compound, case, functional, remark, result
W interstitial in a-Ta2N, "inserted into the largest voids, then relaxed, average over sites", r2SCAN, "this method missed its lab check; a learned potential made the glass; the glass settled further at some sites; a lower path may be missing; an estimate, as the glass settled further at some sites; single hops understate the barrier to diffusion", "solution energy at the saddle point of the lowest-barrier hop, relative to bulk W 2.82 eV"
O on N's site with added H near the interface of Al2SiO5 on GaN(0001), "in the GaN, 4.1 Å away from interface 1 with Al2SiO5, gallium face (0001)", HSE06, one site in one model; a metastable level; this method missed its lab check, defect transition level (+1/0) above EV of GaN 1.28 eV
α-trisilicon tetranitride, "titanium substitutional on silicon (TiSi), substitutional on Wyckoff letter c (multiplicity 6), nitrogen coordination number 4, mean neighbour distance 1.74 Å", r2SCAN with HSE06 band edges, less sure for a partly filled d or f shell; a charge may not be stable; an unsure finite-size correction; may be too deep; the carriers may be the host's own; the host's gap may be too narrow; this method missed its lab check, (-2/-3) CTL above the VBM 6.09 eV; (-2/-3) CTL below the CBM 0.04 eV
adsorbed MoO2I on the Mo–Si-terminated t-MoSi2(110) surface (t = tetragonal), -, detailed balance with unit sticking on rev-vdW-DF2, this method missed its lab check on binding energies, log10 k_des (s⁻¹) at 200 °C -32.9; log10 k_des (s⁻¹) at 300 °C -23.9; log10 k_des (s⁻¹) at 400 °C -17.6
InSb (F-43m) with Te on 1.56% of the Sb sites (2.3×10²⁰ cm⁻³), "periodic array of neutral dopants, at the undoped r2SCAN+rVV10 lattice, no spin-orbit coupling", TASK on r2SCAN geometries, the same calculation in HSE06 missed its lab check; the sampled k-points may miss some valleys, optical gap widening in a charged cell of the undoped host with as many extra electrons and a uniform positive background 0.956 eV; electron optical mass in the jellium-doped pure host at equal carrier density 0.175 m0; unscreened plasma frequency of the undoped host with the same number of electrons in a jellium background 1.33 eV
bare AlN(10-10), "surface Al atom (bonded to 3 N, and to F of the adsorbate; 0.1 Å above the adsorbate-free surface's top heavy atom; one of 2 alike) beside intact adsorbed BF3, coverage 1.08 per nm²", r2SCAN on r2SCAN+rVV10 geometries, "at best metastable, as a reacted form is lower; a bond of the surface opens", Bader effective charge of aluminum in the ground state 2.41 e; Bader charge of Al with the core hole (hole charge included) 2.72 e
"free-standing HfO2 slab (parent phase: tetragonal P42/nmc, orientation: (101), cation layers: 6)", "indexed on a 3.6 × 3.6 × 5.2 Å cell, with 2 H2O taken up on each face, doped with 1 Al for Hf and 1 interstitial H per 45 Å² cell, dopants in the second cation layer at the face with the lower vacuum level before doping", PBEsol on r2SCAN+rVV10 geometries, the same calculation in r2SCAN+rVV10 missed its lab check; the doped film is only metastable; the doped film is only metastable with the dopants in the middle, "E_seg (referenced to the film center, negative if favorable) -0.285 eV per Al"
glassy GeS2, "one triplet O2 molecule, at one supercell's bottleneck, with a closest O–S contact of 2.84 Å and its centre 2.62 Å from the nearest atom of the empty host", r2SCAN on r2SCAN+rVV10 geometries, "not checked against measurements; a learned potential made the glass; the search can miss sites where the gas takes an electron or reacts; the top is approximate, as no saddle converged", energy barrier for permeation from the gas phase to the highest saddle point on the most favourable path through the glass 0.47 eV; Ea for diffusion (highest transition state on the easiest route through the glass vs. the most stable site) 0.51 eV
a-In-Zn-O (cation ratio In:Zn = 1:2), "In atom (with a share of the trapped electrons; neighbours O at 2.05, 2.13 and 2.23 Å; nearest metal Zn at 2.63 Å; 3.57 Å from the defect) at interstitial H (charge -1; as a hydroxyl; nearest metals Zn at 2.5 Å, In at 2.8 Å, Zn at 2.9 Å, Zn at 3.1 Å and In at 3.1 Å)", HSE06 on r2SCAN geometries, "such values missed their lab check, which had only other elements; a learned potential made the glass; it may ionize in a larger cell; metals trap two of the electrons, and in HSE06 such forms are almost never as stable as charge +1", ¹¹⁵In C_Q 365 MHz; asymmetry ηQ of the quadrupole coupling tensor 0.52
a-Ga-Zn-O (cation ratio Ga:Zn = 1:5), "Zn atom (bonded to 4 O; 3.53 Å from the defect) at an O vacancy (charge 0; the missing O was bonded to 1 Ga and 3 Zn; nearest metals Ga at 1.6 Å, Zn at 1.7 Å, Zn at 2.6 Å, Zn at 2.8 Å and Ga at 3.2 Å)", r2SCAN, not checked against measurements; a learned potential made the glass; with the core hole its sign may differ, "Zn 1s binding energy shift in the initial-state approximation, relative to the Zn mean in the pristine film 0.17 eV; Zn 1s BE shift (initial state only, same atom, defective minus pristine) 0.26 eV"
amorphous oxide with a metal composition of In:Ga:Zn = 2:1:3, "O atom (bonded to 1 In and 3 Zn; 2.82 Å from the defect) at an O vacancy (charge +2; the missing O was bonded to 1 In and 3 Zn; nearest metals Zn at 1.9 Å, Zn at 2.1 Å, In at 2.5 Å, Zn at 2.6 Å and Zn at 3.1 Å)", r2SCAN, such values missed their lab check; a learned potential made the glass, ¹⁷O C_Q -1.66 MHz; asymmetry ηQ of the quadrupole coupling tensor 0.48
AsGaIn≡As• defect near the interface of Al2O3 on As-ended In0.5Ga0.5As(001), "1.4 Å into the In0.5Ga0.5As from interface 2, the lower As-terminated (001) face of In0.5Ga0.5As against Al2O3, total charge 0, reaction: among the atoms of As-Cl + H2O, a step that breaks As-Cl, Al-O, Al-O and O-H and forms As-O, O-H, O-Al, Al-Cl and Al-O", RPBE, "one path at one site in one model; a more direct path may be much lower; an end point may not be fully relaxed; more than one step, with one saddle converged; the path dips below its start; not checked against measurements", barrier for the forward reaction 1.87 eV
bare a-Al2O3, "etch step CF3I(g) → CF3 (on 1 O) + I (on 1 Al), with the surface's O-Al and O-Al formed, and O-Al parted (CF3I breaking its C-I bond), in-plane cell area of 1.11 nm²", r2SCAN+rVV10, not checked against measurements; one patch of a glass that a learned potential made, intrinsic activation barrier (referenced to the adsorbed reactants) 1.30 eV; transition-state energy relative to the separated reactants 0.72 eV; reverse barrier 2.58 eV
the reaction NiCp(NO)* → Ni(cyclo[CCHCHCHCH])(NO)* + H* on Ni/Si-terminated NiSi(111) precovered with 1.9 (Cp) per nm², 1.54 nm² cell, optB88-vdW//rev-vdW-DF2, the same calculation in rev-vdW-DF2 missed its lab check on clean surfaces' barriers, "forward barrier Ea,fwd, referenced to the adsorbed reactant 1.47 eV; ETS relative to the gas-phase reactant -1.31 eV"
"amorphous Si2N2O with 1.7 NH2, 3.4 OH and 3.4 NH per nm²", "reaction NH2* + N2H4 → NHNH2* + NH3 (surface group's replacement), simulation cell of area 1.18 nm²", r2SCAN+rVV10, one patch of a glass that a learned potential made, highest occupied orbital energy E_HOMO of the unreacted slab (vacuum level at zero) -5.58 eV; vacuum-aligned lowest empty level of the slab before the surface reaction -1.15 eV; transition-state shift in the cell's outward dipole with respect to the surface before the reaction step 0.25 e Å; Hirshfeld atomic charge q of the Si reaction center at the transition state 0.52 e
Cl-terminated Si0.5Ge0.5(100)-(2×1) (one Cl per dimer atom), "C atom (in CH3AlCl; bonded to 3 H and Al) of reacted AlMe2Cl (split into CH3AlCl2 (with Cl from the slab, on Cl) and CH3 (on Si)), adsorbed at a surface density of 0.82 × 10¹⁴ per cm²", HSE06 ΔSCF on r2SCAN+rVV10 geometries, not checked against measurements; one random arrangement of the alloy; other products may be lower, C 1s CLS (reference: C bonded to 3 H and Al in AlMe2Cl gas) -1.24 eV
the reaction SiCl3* → SiCl2* + Cl* on Si-terminated NiSi2(111) precovered with 7.8 O per nm², 1.15 nm² cell, RPBE//rev-vdW-DF2, the surface itself rearranges; the layer rearranges into a lower form than its reference; the layer has a lower arrangement that the search missed; counts from the reactant's rearranged layer; the search may have missed a lower arrangement of the layer; may include a further rebuilding of the surface, "forward barrier Ea,fwd, referenced to the adsorbed reactant 0.24 eV"
gas-phase ligand exchange MoCp2Cl2 + Si2H6 → MoHCp2Cl + SiH3SiH2Cl, -, ωB97M-V//ωB97X-D3(BJ), -, Eckart tunneling correction factor for the highest transition state at 100 °C 1; Eckart tunneling correction factor for the highest transition state at 200 °C 1; Eckart tunneling correction factor for the highest transition state at 300 °C 1; Eckart tunneling correction factor for the highest transition state at 400 °C 1
OH-terminated amorphous HfO2 (6.7 OH nm⁻²), "band of the Hf-Cl stretch of Cl bonded to Hf (mixed with the antisymmetric Hf-O stretch of OH bonded to two Hf; 2 modes per cell) at the reacting site before the step O-HfCl3* + H2O → O-HfCl2(OH)* + HCl (earlier: HfCl4 binds at O-H and loses Cl as HCl), simulation cell of 1.2 nm²", r2SCAN+rVV10, "such values missed their lab check in r2SCAN+rVV10; one small patch, and a learned potential made the glass; less sure, as it couples to atoms that were held", ν̃_harm of the band's lowest-wavenumber component 367 cm⁻¹; highest harmonic frequency in the band 374 cm⁻¹
ligand exchange between [MoO2(C2H2O4)(C2O4)(OH)]⁻ and C2H2O4 yielding [MoO2(C2HO4)(C2H2O4)(C2O4)]⁻ and H2O in aqueous solution, "ligand, in any protonation state: oxalate", ωB97M-V/SMD//B3LYP-D4 with no outer waters, "not checked against measurements, and ωB97M-V/SMD's mean absolute error on binding constants is 9.3 log units", log Keq at 25 °C -2.5; standard Gibbs energy of reaction (ΔrG°) at 25 °C 14.0 kJ/mol
"TiN(111), with a full layer of O in the places of the next N, and H on one O in three", "band of the symmetric Ti-O stretch of OH bonded to three Ti (mixed with the symmetric Ti-O stretch of O bonded to three Ti; the lower in wavenumber of 2 such; one mode per cell), 0.9 nm² cell", rev-vdW-DF2, not checked against measurements; an idealized termination, absolute IR intensity A per cell (E-field perpendicular to the surface) 0.6 km/mol
"single V atom on S-deficient freestanding monolayer 1T-PtS2, one S atom removed from the top surface", -, rev-vdW-DF2 on r2SCAN+rVV10 geometries, the same calculation in r2SCAN+rVV10 missed its lab check; a lower state that displaces an atom of the sheet isn't counted, depth of the deepest binding site below the free-atom energy (positive if bound) 4.81 eV
reaction chd* → cyclo[CH2CHCHCHCHCH]* + H* on Mo(110) precovered with 2.3 (EtCp) per nm², "1.75 nm² cell, chd: 1,3-cyclohexadiene", harmonic transition-state theory on r2SCAN+rVV10//rev-vdW-DF2, "the same calculation in rev-vdW-DF2 missed its lab check on clean surfaces' barriers; may be too fast, as any rise to the separated fragments isn't counted", log10(kf/s⁻¹) at 200 °C 11.8; log10(kf/s⁻¹) at 300 °C 12.1; log10(kf/s⁻¹) at 400 °C 12.3
amorphous Al2O3 on an amorphous InGaZnO4 substrate, O atom (bonded to 2 Ga at 1.83 to 2.12 Å and 2 Zn at 2.00 to 2.03 Å; 1.8 Å from the defect's centre; 3.8 Å into the amorphous InGaZnO4 from the interface) at an O vacancy (charge +2; 3.9 Å into the amorphous InGaZnO4 from the interface) in a stack, PBEsol ΔSCF on HSE06 geometries, atoms' shifts narrowly missed their lab check; one small model of the interface; includes a wider rearrangement of the stack; an unsure alignment, O 1s chemical shift relative to the same atom in the absence of the defect 0.33 eV; initial-state contribution to the O 1s core-level shift relative to the same atom without the defect 0.37 eV; final-state contribution to the O 1s core-level shift relative to the same atom without the defect -0.04 eV
the reaction N2H4* → 2 NH2* on Ru(10-15) precovered with 1.2 chd per nm², "1.69 nm² cell, chd: 1,3-cyclohexadiene", harmonic transition-state theory on optB88-vdW//rev-vdW-DF2, the same calculation in rev-vdW-DF2 missed its lab check on clean surfaces' barriers; any barrier to entering the layer is left out, "common logarithm of the reaction probability per surface collision from the gas phase at 300 °C, layer blocking not included 0.0"
adsorbate-free Y2O3(111) in the bixbyite structure, "O atom (in CH3O; bonded to C, and to 2 Y of the surface) of reacted MeOH (split into CH3O (on Y) and H (on O)), adsorbed at a surface density of 0.52 × 10¹⁴ per cm²", PBEsol ΔSCF on r2SCAN+rVV10 geometries, not checked against measurements; other products may be lower, O 1s CLS (ref. O bonded to H and C in MeOH gas) -3.45 eV
a-Ga-Zn-O (cation ratio Ga:Zn = 1:1), "O atom (neighbours Ga at 1.84 Å (which has 4 O), Ga at 1.85 Å (4 O), Ga at 2.01 Å (5 O)), pristine, quenched model 4, 1 eV broadening, energies calibrated against the measured ZnO peak", r2SCAN with half a core hole, not checked against measurements; a learned potential made the glass, "O K-edge XANES peak height (absolute cross section, peak 1 of 2) 1.38 Mb; X-ray absorption cross-section σ at the 2nd of 2 O K-edge peaks 1.12 Mb"
α-cristobalite SiO2(101) surface with a coverage of 4.9 F/nm², "etch step (*O)3SiF + HF(g) + NH3(g) → (*O)2SiF2 + *OH + NH3(g) (HF breaking the Si-O back bond, with NH3 as the proton's relay), in-plane cell area of 1.63 nm²", r2SCAN+rVV10, this method missed its lab check on barriers; a higher saddle may lie on the way; the saddle covers only a later part of the step; the saddle covers only part of the step, ΔE‡_rev (adsorbed products → TS) 0.49 eV
CH2CCHCCH on the Sc/Si-terminated ScSi(010) surface (c < a < b setting), -, detailed balance with unit sticking on r2SCAN+rVV10//rev-vdW-DF2, the same calculation in rev-vdW-DF2 missed its lab check on binding energies, log10 k_des (s⁻¹) at 200 °C -20.9; log10 k_des (s⁻¹) at 300 °C -13.9; log10 k_des (s⁻¹) at 400 °C -8.9
the reaction AlH(CH3)2* → Al(CH3)2* + H* on Al/Ir-terminated IrAl(110) precovered with 3.9 Al per nm², 1.02 nm² cell, optB88-vdW//rev-vdW-DF2, the same calculation in rev-vdW-DF2 missed its lab check on clean surfaces' barriers; no saddle was found on the path, maximum energy along the proposed path relative to the separately adsorbed products 1.10 eV; energy of the highest point on the proposed path relative to the gas-phase reactant -1.54 eV
interstitial Si near the interface of SiO2 on Si(001) (model 3), "5.4 Å into Si from interface 1, 4 Si bonds at q = +2, 4 Si bonds at q = -1", r2SCAN, one site in one model; a metastable level in HSE06; its depth differs with its charge; the same calculation in HSE06 missed its lab check, (+2/+1) charge transition level above the Si VBM 0.35 eV
gaseous CoCp(thf), name: (cyclopentadienyl)(tetrahydrofuran)cobalt, ωB97M-V without VV10//ωB97X-D3(BJ), not checked against measurements, "α_iso (static, electronic) 19.5 Å3"